First-principles data

| compound | symmetry | theory | result |
|---|---|---|---|
| triclinic AgCoF3 | P-1, #2 | r2SCAN+U | electron mass 6° off the ab-plane normal 0.49 m₀; electron effective mass along a direction 12° from [1−10] 0.52 m₀; conduction-band effective mass at 19° from the a axis 0.53 m₀ |
| rhombohedral MgHPO3·6H2O | R3, #146 | r2SCAN+rVV10 | me* in the ab plane 0.66 m₀; electron effective mass along the c axis 1.2 m₀ |
| tetragonal Rb2KCd2Cl7 | I4/mmm, #139 | r2SCAN+rVV10 | me* in the ab plane 0.35 m₀; electron effective mass along the c axis 1.6 m₀ |
| monoclinic Mn2P5O16 | P2/c, #13 | r2SCAN+U | electron effective mass along a direction 7° from [101] 4.3 m₀; effective mass of electrons along the crystallographic b axis 20 m₀; conduction-band effective mass at 22° from the a axis 32 m₀ |
| monoclinic PaSeBr2 | P21/m, #11 | r2SCAN+rVV10 | effective mass of electrons along the crystallographic b axis 5.1 m₀ |
| tetragonal AgZn2AlTe4 | I-42m, #121 | r2SCAN+rVV10 | me* in the ab plane 0.14 m₀; electron effective mass along the c axis 0.14 m₀ |
| Cs2La2ZrSe6 | C2/m | r2SCAN+rVV10 | effective mass of electrons along the crystallographic b axis 0.54 m₀; electron effective mass along a direction 15° from [101] 0.89 m₀; electron effective mass along a direction 5° from [10−1] 2.1 m₀ |
| C16H8Cl2Cu2N4O2 | P-1 | r2SCAN+rVV10 | me* along [110] 5.1 m₀; electron effective mass at 22° from the normal to the bc plane 8.3 m₀; electron mass 3° off the ab-plane normal 32 m₀ |